Calculations on Sn substituting for Co at the coincidence interface of Si-terminated CoSi2(111) with β-Si3N4(0001) (substituting on the most compressed Co site, one solute atom per 0.49 nm², matched at 4:1 surface cells, rotated by 0°, Si3N4 strained by -1.2% and -1.2%) with DFT (r2SCAN) (remark: not checked against measurements; an idealized interface, with no sites tried inside the Si3N4; depends on the coverage, as the cell is narrow; the solute relaxes over 1 Å off that site) yield a segregation energy from a substitutional site in bulk CoSi2 (negative if bound) of -0.34 eV.

With DFT (r2SCAN), we obtain for S-for-Co substitution at the Σ5 (310)[001] STGB of fluorite CoSi₂ (substituting for Co 0.3 Å from the boundary plane, one solute atom per 0.89 nm²) (remark: not checked against measurements; a lower, rearranged form isn't counted) a segregation energy from a substitutional site in bulk CoSi2 (negative if bound) of 0.32 eV.

Calculations on Zr substituting for Si at the coincidence interface of Si-terminated CoSi2(111) with Ta-terminated WC-type TaN(0001) (one solute atom per 0.86 nm², matched at 7:12 surface cells, rotated by 10.9°, TaN strained by -2.2% and -2.2%) with RPBE (remark: not checked against measurements; an idealized interface, with no sites tried inside the TaN) yield a segregation energy from a substitutional site in bulk CoSi2 (negative if bound) (most stable site) of -1.33 eV.

Calculations on S substituting for Co at the coincidence interface of Si-terminated CoSi2(111) with N-terminated wurtzite AlN(000-1) (substituting for Co 1.5 Å from the interface plane, one solute atom per 1.10 nm², matched at 9:13 surface cells, rotated by 13.9°, AlN strained by 0.7% and 0.7%) with DFT (r2SCAN) (remark: not checked against measurements; an idealized interface, with no sites tried inside the AlN) yield a segregation energy from a substitutional site in bulk CoSi2 (negative if bound) of 0.19 eV.